Calculated properties

r²SCAN gives an O atom (neighbours Ga at 1.85 Å (which has 3 O), Zn at 2.00 Å (4 O), In at 2.26 Å (6 O); 2.75 Å from the defect) at an O vacancy (charge +1; the missing O was bonded to 1 In, 1 Ga and 2 Zn; nearest metals Ga at 1.7 Å, Zn at 2.2 Å, In at 2.4 Å, Zn at 2.9 Å and Ga at 3.2 Å) in a-InGaZnO (In:Ga:Zn = 1:1:2) (remark: not checked against measurements; a learned potential made the glass; this form is never the stable one in HSE06) an isotropic ¹⁷O hyperfine coupling of -42.0 MHz, a principal ¹⁷O hyperfine value (smallest in size) of -30.8 MHz, a principal ¹⁷O hyperfine value (middle in size) of -30.9 MHz and a principal ¹⁷O hyperfine value (largest in size) of -64.3 MHz.
r²SCAN gives an O atom (neighbours In at 2.11 Å (which has 5 O), In at 2.14 Å (6 O), In at 2.15 Å (4 O), In at 2.17 Å (5 O); 2.64 Å from the defect) at an O vacancy (charge +1; the missing O was bonded to 4 In; nearest metals In at 2.0 Å, In at 2.4 Å, In at 2.6 Å, In at 2.6 Å and Zn at 3.3 Å) in amorphous In-Ga-Zn oxide (In:Ga:Zn = 5:1:3) (remark: not checked against measurements; a learned potential made the glass; it may ionize in a larger cell) an isotropic ¹⁷O hyperfine coupling of -84.0 MHz, a principal ¹⁷O hyperfine value (smallest in size) of -75.0 MHz, a principal ¹⁷O hyperfine value (middle in size) of -75.0 MHz and a principal ¹⁷O hyperfine value (largest in size) of -103 MHz.
r²SCAN predicts that an O atom (neighbours Ga at 1.87 Å (which has 4 O), Zn at 1.98 Å (4 O), Zn at 2.03 Å (4 O), Zn at 2.15 Å (4 O); 2.49 Å from the defect) at interstitial H (charge 0; as H on metal; nearest metals Zn at 1.7 Å, Zn at 1.9 Å, Zn at 2.9 Å, Zn at 3.0 Å and Ga at 3.1 Å) in amorphous oxide of Ga and Zn in the atomic ratio 1:2 (remark: a learned potential made the glass; this form is never the stable one in HSE06) has an isotropic ¹⁷O hyperfine coupling of -39.2 MHz, a principal ¹⁷O hyperfine value (smallest in size) of -21.1 MHz, a principal ¹⁷O hyperfine value (middle in size) of -21.6 MHz and a principal ¹⁷O hyperfine value (largest in size) of -74.9 MHz.
LAK on r²SCAN geometries gives an O atom (neighbours Ga at 1.91 Å (which has 4 O), Ga at 1.91 Å (4 O), Ga at 1.94 Å (5 O); 2.4 Å from the defect) at an O vacancy holding two H (charge +1; as two H on metals; the missing O was bonded to 1 In and 2 Ga; nearest metals Ga at 1.8 Å, In at 2.4 Å, In at 3.1 Å, Ga at 3.3 Å and Ga at 3.4 Å) in amorphous oxide of In and Ga in the atomic ratio 1:2 (remark: a learned potential made the glass; this form is never the stable one in HSE06) an isotropic ¹⁷O hyperfine coupling of -29.4 MHz, a principal ¹⁷O hyperfine value (smallest in size) of -22.7 MHz, a principal ¹⁷O hyperfine value (middle in size) of -23.0 MHz and a principal ¹⁷O hyperfine value (largest in size) of -42.5 MHz.
LAK on r²SCAN geometries predicts that an O atom (neighbours Ga at 1.83 Å (which has 4 O), Ga at 1.90 Å (3 O), In at 2.27 Å (6 O); 4.88 Å from the defect) at an O vacancy holding one H (charge 0; as H on metal; the missing O was bonded to 2 Ga and 1 Zn; nearest metals Ga at 1.9 Å, Zn at 2.5 Å, Ga at 2.9 Å, Ga at 3.0 Å and In at 3.6 Å) in non-crystalline InGaZnO4 (remark: not checked against measurements; a learned potential made the glass; this form is never the stable one in HSE06) has an isotropic ¹⁷O hyperfine coupling of -29.6 MHz, a principal ¹⁷O hyperfine value (smallest in size) of -18.1 MHz, a principal ¹⁷O hyperfine value (middle in size) of -18.4 MHz and a principal ¹⁷O hyperfine value (largest in size) of -52.5 MHz.
HSE06 on r²SCAN geometries predicts that an O atom (neighbours Ga at 1.88 Å (which has 4 O), In at 2.03 Å (4 O), In at 2.19 Å (5 O); 2.25 Å from the defect) at an O vacancy (charge +1; the missing O was bonded to 3 In and 1 Ga; nearest metals In at 1.9 Å, In at 2.1 Å, Ga at 2.4 Å, In at 2.6 Å and In at 3.8 Å) in amorphous oxide of In and Ga in the atomic ratio 1:1 (remark: not checked against measurements; a learned potential made the glass; this form is never the stable one in HSE06) has an isotropic ¹⁷O hyperfine coupling of -54.5 MHz, a principal ¹⁷O hyperfine value (smallest in size) of -45.3 MHz, a principal ¹⁷O hyperfine value (middle in size) of -45.5 MHz and a principal ¹⁷O hyperfine value (largest in size) of -72.6 MHz.
LAK on r²SCAN geometries predicts that an O atom (neighbours Ga at 1.90 Å (which has 3 O), Zn at 2.00 Å (4 O), Zn at 2.04 Å (5 O), Zn at 2.04 Å (4 O); 2.76 Å from the defect) at an O vacancy (charge +1; the missing O was bonded to 1 Ga and 3 Zn; nearest metals Ga at 1.6 Å, Zn at 2.0 Å, Zn at 2.0 Å, Zn at 2.6 Å and Zn at 3.5 Å) in amorphous In-Ga-Zn oxide (In:Ga:Zn = 1:3:6) (remark: not checked against measurements; a learned potential made the glass; this form is never the stable one in HSE06) has an isotropic ¹⁷O hyperfine coupling of -45.9 MHz, a principal ¹⁷O hyperfine value (smallest in size) of -36.4 MHz, a principal ¹⁷O hyperfine value (middle in size) of -36.7 MHz and a principal ¹⁷O hyperfine value (largest in size) of -64.6 MHz.
LAK on r²SCAN geometries predicts that an O atom (neighbours Ga at 1.85 Å (which has 3 O), Ga at 1.89 Å (4 O), Zn at 1.93 Å (4 O); 3.13 Å from the defect) at an O vacancy (charge +1; the missing O was bonded to 2 Ga and 1 Zn; nearest metals Ga at 1.9 Å, Ga at 1.9 Å, Ga at 3.5 Å, Ga at 3.6 Å and Zn at 3.6 Å) in amorphous oxide of Ga and Zn in the atomic ratio 1:1 (remark: not checked against measurements; a learned potential made the glass; the structure isn't a minimum in HSE06; this form is never the stable one in HSE06) has an isotropic ¹⁷O hyperfine coupling of -43.1 MHz, a principal ¹⁷O hyperfine value (smallest in size) of -31.4 MHz, a principal ¹⁷O hyperfine value (middle in size) of -31.9 MHz and a principal ¹⁷O hyperfine value (largest in size) of -66.0 MHz.
LAK on r²SCAN geometries gives an O atom (neighbours Ga at 1.84 Å (which has 4 O), Ga at 1.88 Å (4 O), Zn at 2.02 Å (5 O); H at 2.22 Å; 2.22 Å from the defect) at interstitial H (charge 0; as H on metal; nearest metals Zn at 1.7 Å, Zn at 2.3 Å, Ga at 2.9 Å, Ga at 3.2 Å and Ga at 3.3 Å) in a-InGaZnO (In:Ga:Zn = 3:2:1) (remark: a learned potential made the glass; the structure isn't a minimum in HSE06; this form is never the stable one in HSE06) an isotropic ¹⁷O hyperfine coupling of -48.4 MHz, a principal ¹⁷O hyperfine value (smallest in size) of -30.5 MHz, a principal ¹⁷O hyperfine value (middle in size) of -30.8 MHz and a principal ¹⁷O hyperfine value (largest in size) of -84.1 MHz.
r²SCAN predicts that an O atom (neighbours Ga at 1.89 Å (which has 3 O), Ga at 1.93 Å (5 O), Ga at 1.94 Å (4 O); 2.62 Å from the defect) at an O vacancy holding one H (charge 0; as H on metal; the missing O was bonded to 3 Ga; nearest metals Ga at 1.8 Å, Ga at 1.9 Å, Ga at 2.2 Å, Ga at 3.3 Å and In at 3.9 Å) in amorphous oxide of In and Ga in the atomic ratio 1:5 (remark: not checked against measurements; a learned potential made the glass; the structure isn't a minimum in HSE06; this form is never the stable one in HSE06) has an isotropic ¹⁷O hyperfine coupling of -92.0 MHz, a principal ¹⁷O hyperfine value (smallest in size) of -82.0 MHz, a principal ¹⁷O hyperfine value (middle in size) of -83.0 MHz and a principal ¹⁷O hyperfine value (largest in size) of -110 MHz.
LAK on r²SCAN geometries gives an O atom (neighbours Ga at 1.82 Å (which has 4 O), Zn at 1.95 Å (3 O), Zn at 1.99 Å (4 O); 2.47 Å from the defect) at an O vacancy (charge +1; the missing O was bonded to 1 Ga and 3 Zn; nearest metals Zn at 1.4 Å, Zn at 2.1 Å, Zn at 2.2 Å, Ga at 2.3 Å and Zn at 3.4 Å) in amorphous oxide of Ga and Zn in the atomic ratio 1:5 (remark: not checked against measurements; a learned potential made the glass; this form is never the stable one in HSE06) an isotropic ¹⁷O hyperfine coupling of -29.6 MHz, a principal ¹⁷O hyperfine value (smallest in size) of -22.5 MHz, a principal ¹⁷O hyperfine value (middle in size) of -22.5 MHz and a principal ¹⁷O hyperfine value (largest in size) of -43.9 MHz.
r²SCAN gives an O atom (neighbours In at 2.02 Å (which has 4 O), In at 2.10 Å (6 O), In at 2.12 Å (4 O); 3.11 Å from the defect) at an O vacancy (charge +1; the missing O was bonded to 3 In and 1 Ga; nearest metals In at 2.1 Å, In at 2.1 Å, Ga at 2.4 Å, In at 2.6 Å and In at 3.6 Å) in amorphous oxide of In and Ga in the atomic ratio 3:1 (remark: not checked against measurements; a learned potential made the glass; it may ionize in a larger cell; this form is never the stable one in HSE06) an isotropic ¹⁷O hyperfine coupling of -44.2 MHz, a principal ¹⁷O hyperfine value (smallest in size) of -37.1 MHz, a principal ¹⁷O hyperfine value (middle in size) of -37.3 MHz and a principal ¹⁷O hyperfine value (largest in size) of -58.2 MHz.
HSE06 on r²SCAN geometries gives an O atom (neighbours Zn at 2.00 Å (which has 4 O), In at 2.12 Å (4 O), In at 2.16 Å (5 O), In at 2.32 Å (5 O); 3.01 Å from the defect) at an O vacancy (charge +1; the missing O was bonded to 3 In and 1 Zn; nearest metals In at 2.2 Å, In at 2.3 Å, Zn at 2.6 Å, In at 2.6 Å and Ga at 3.3 Å) in a-InGaZnO (In:Ga:Zn = 4:1:1) (remark: not checked against measurements; a learned potential made the glass; it may ionize in a larger cell; this form is never the stable one in HSE06) an isotropic ¹⁷O hyperfine coupling of -125 MHz, a principal ¹⁷O hyperfine value (smallest in size) of -114 MHz, a principal ¹⁷O hyperfine value (middle in size) of -115 MHz and a principal ¹⁷O hyperfine value (largest in size) of -147 MHz.
HSE06 on r²SCAN geometries predicts that an O atom (neighbours Zn at 2.00 Å (which has 4 O), In at 2.12 Å (5 O), In at 2.16 Å (4 O), Zn at 2.49 Å (5 O); 2.7 Å from the defect) at an O vacancy (charge +1; the missing O was bonded to 3 In and 1 Zn; nearest metals Zn at 1.7 Å, In at 2.1 Å, In at 2.4 Å, In at 2.7 Å and In at 3.4 Å) in a-InGaZnO (In:Ga:Zn = 3:1:2) (remark: not checked against measurements; a learned potential made the glass; it may ionize in a larger cell; this form is never the stable one in HSE06) has an isotropic ¹⁷O hyperfine coupling of -62.1 MHz, a principal ¹⁷O hyperfine value (smallest in size) of -44.9 MHz, a principal ¹⁷O hyperfine value (middle in size) of -45.0 MHz and a principal ¹⁷O hyperfine value (largest in size) of -96.3 MHz.
HSE06 on r²SCAN geometries gives an O atom (neighbours Ga at 1.85 Å (which has 3 O), Ga at 1.86 Å (4 O), Zn at 1.99 Å (4 O); 2.88 Å from the defect) at an O vacancy (charge +1; the missing O was bonded to 1 In, 2 Ga and 1 Zn; nearest metals Ga at 1.8 Å, In at 2.4 Å, Ga at 2.4 Å, Zn at 2.4 Å and Ga at 3.5 Å) in a-InGaZnO (In:Ga:Zn = 1:2:1) (remark: not checked against measurements; a learned potential made the glass; this form is never the stable one in HSE06) an isotropic ¹⁷O hyperfine coupling of -47.5 MHz, a principal ¹⁷O hyperfine value (smallest in size) of -34.2 MHz, a principal ¹⁷O hyperfine value (middle in size) of -34.4 MHz and a principal ¹⁷O hyperfine value (largest in size) of -73.7 MHz.
r²SCAN gives an O atom (neighbours Ga at 1.96 Å (which has 5 O), In at 2.18 Å (6 O), Zn at 2.29 Å (5 O); H at 0.990 Å; 0.99 Å from the defect) at an O vacancy holding two H (charge +1; as one H on metal and a hydroxyl; the missing O was bonded to 2 Ga and 2 Zn; nearest metals Zn at 1.7 Å, Ga at 1.9 Å, Ga at 2.3 Å, Zn at 2.5 Å and Ga at 3.4 Å) in amorphous In-Ga-Zn oxide (In:Ga:Zn = 1:3:2) (remark: not checked against measurements; a learned potential made the glass; it may ionize in a larger cell; this form is never the stable one in HSE06) an isotropic ¹⁷O hyperfine coupling of -63.3 MHz, a principal ¹⁷O hyperfine value (smallest in size) of -49.8 MHz, a principal ¹⁷O hyperfine value (middle in size) of -50.1 MHz and a principal ¹⁷O hyperfine value (largest in size) of -89.8 MHz.
r²SCAN gives an O atom (neighbours Ga at 1.87 Å (which has 3 O), In at 2.23 Å (5 O), In at 2.29 Å (6 O), In at 2.32 Å (6 O); 2.68 Å from the defect) at an O vacancy (charge +1; the missing O was bonded to 2 In, 1 Ga and 1 Zn; nearest metals Ga at 1.8 Å, In at 2.0 Å, Zn at 2.4 Å, In at 2.7 Å and In at 3.6 Å) in a-InGaZnO (In:Ga:Zn = 5:1:6) (remark: not checked against measurements; a learned potential made the glass; this form is never the stable one in HSE06) an isotropic ¹⁷O hyperfine coupling of -44.6 MHz, a principal ¹⁷O hyperfine value (smallest in size) of -31.1 MHz, a principal ¹⁷O hyperfine value (middle in size) of -31.3 MHz and a principal ¹⁷O hyperfine value (largest in size) of -71.3 MHz.
r²SCAN gives an O atom (neighbours Ga at 1.84 Å (which has 4 O), Ga at 1.87 Å (4 O), Ga at 2.13 Å (4 O); 4.8 Å from the defect) at an O vacancy holding one H (charge 0; as H on metal; the missing O was bonded to 3 Ga; nearest metals Ga at 1.5 Å, Ga at 2.0 Å, Ga at 2.7 Å, Zn at 2.8 Å and Zn at 3.4 Å) in amorphous Ga-Zn oxide (Ga:Zn = 2:1) (remark: not checked against measurements; a learned potential made the glass; this form is never the stable one in HSE06) an isotropic ¹⁷O hyperfine coupling of -155 MHz, a principal ¹⁷O hyperfine value (smallest in size) of -143 MHz, a principal ¹⁷O hyperfine value (middle in size) of -143 MHz and a principal ¹⁷O hyperfine value (largest in size) of -179 MHz.
HSE06 on r²SCAN geometries gives an O atom (neighbours Ga at 1.89 Å (which has 4 O), Zn at 1.99 Å (4 O), Zn at 2.02 Å (4 O), In at 2.34 Å (5 O); 2.91 Å from the defect) at an O vacancy (charge +1; the missing O was bonded to 1 In, 1 Ga and 1 Zn; nearest metals In at 1.9 Å, Zn at 2.2 Å, Ga at 2.8 Å, Zn at 3.1 Å and Zn at 3.3 Å) in a-InGaZnO (In:Ga:Zn = 1:1:4) (remark: not checked against measurements; a learned potential made the glass; it may ionize in a larger cell; this form is never the stable one in HSE06) an isotropic ¹⁷O hyperfine coupling of -120 MHz, a principal ¹⁷O hyperfine value (smallest in size) of -112 MHz, a principal ¹⁷O hyperfine value (middle in size) of -113 MHz and a principal ¹⁷O hyperfine value (largest in size) of -135 MHz.
HSE06 on r²SCAN geometries gives an O atom (neighbours Ga at 1.83 Å (which has 4 O), Ga at 1.87 Å (4 O), Ga at 2.02 Å (6 O); 2.6 Å from the defect) at interstitial H (charge 0; as unbonded H; nearest metals Ga at 2.6 Å, Ga at 2.9 Å, Ga at 2.9 Å, Ga at 2.9 Å and Ga at 3.0 Å) in amorphous Ga2O3 (remark: a learned potential made the glass; the structure isn't a minimum in HSE06; this form is never the stable one in HSE06) an isotropic ¹⁷O hyperfine coupling of -10.7 MHz, a principal ¹⁷O hyperfine value (smallest in size) of -4.8 MHz, a principal ¹⁷O hyperfine value (middle in size) of -5.0 MHz and a principal ¹⁷O hyperfine value (largest in size) of -22.3 MHz.
r²SCAN predicts that an O atom (neighbours Ga at 1.86 Å (which has 3 O), Ga at 1.88 Å (4 O), Zn at 1.97 Å (4 O); 2.98 Å from the defect) at an O vacancy (charge +1; the missing O was bonded to 2 Ga and 1 Zn; nearest metals Ga at 1.5 Å, Zn at 2.3 Å, Ga at 2.4 Å, Ga at 3.0 Å and Zn at 3.5 Å) in amorphous oxide of Ga and Zn in the atomic ratio 5:1 (remark: not checked against measurements; a learned potential made the glass; this form is never the stable one in HSE06) has an isotropic ¹⁷O hyperfine coupling of -56.1 MHz, a principal ¹⁷O hyperfine value (smallest in size) of -47.7 MHz, a principal ¹⁷O hyperfine value (middle in size) of -48.1 MHz and a principal ¹⁷O hyperfine value (largest in size) of -72.5 MHz.
HSE06 on r²SCAN geometries predicts that an O atom (neighbours Zn at 1.97 Å (which has 4 O), Zn at 1.98 Å (4 O), In at 2.14 Å (5 O), In at 2.22 Å (5 O); 2.64 Å from the defect) at interstitial H (charge 0; as H on metal; nearest metals Zn at 1.7 Å, In at 2.4 Å, Zn at 3.0 Å, In at 3.2 Å and Zn at 3.2 Å) in a-InGaZnO (In:Ga:Zn = 4:2:3) (remark: a learned potential made the glass; the structure isn't a minimum in HSE06; this form is never the stable one in HSE06) has an isotropic ¹⁷O hyperfine coupling of -19.0 MHz, a principal ¹⁷O hyperfine value (smallest in size) of -7.1 MHz, a principal ¹⁷O hyperfine value (middle in size) of -7.4 MHz and a principal ¹⁷O hyperfine value (largest in size) of -42.5 MHz.
HSE06 on r²SCAN geometries gives an O atom (neighbours Ga at 1.87 Å (which has 3 O), Zn at 2.01 Å (4 O), In at 2.22 Å (5 O), Ga at 2.23 Å (5 O); 2.87 Å from the defect) at an O vacancy (charge +1; the missing O was bonded to 2 Ga and 1 Zn; nearest metals Ga at 1.7 Å, Zn at 2.0 Å, Ga at 2.3 Å, Zn at 3.0 Å and In at 3.1 Å) in a-InGaZnO (In:Ga:Zn = 2:1:2) (remark: not checked against measurements; a learned potential made the glass; it may ionize in a larger cell; this form is never the stable one in HSE06) an isotropic ¹⁷O hyperfine coupling of -80.2 MHz, a principal ¹⁷O hyperfine value (smallest in size) of -70.7 MHz, a principal ¹⁷O hyperfine value (middle in size) of -71.4 MHz and a principal ¹⁷O hyperfine value (largest in size) of -98.5 MHz.
LAK on r²SCAN geometries gives an O atom (neighbours Zn at 1.93 Å (which has 4 O), In at 2.06 Å (3 O), In at 2.17 Å (5 O); 3.54 Å from the defect) at an O vacancy (charge +1; the missing O was bonded to 3 In; nearest metals In at 1.9 Å, In at 2.1 Å, In at 2.7 Å, Zn at 3.0 Å and Zn at 3.3 Å) in amorphous oxide of In and Zn in the atomic ratio 1:1 (remark: not checked against measurements; a learned potential made the glass; this form is never the stable one in HSE06) an isotropic ¹⁷O hyperfine coupling of -26.0 MHz, a principal ¹⁷O hyperfine value (smallest in size) of -13.2 MHz, a principal ¹⁷O hyperfine value (middle in size) of -13.6 MHz and a principal ¹⁷O hyperfine value (largest in size) of -51.1 MHz.